SCAN predicts that Sn3Li2GeTe6 [C2/m, no. 12] (remark: doubtful: it includes the strain energy of another functional's geometry) has a formation energy per atom of -0.38 eV atom⁻¹.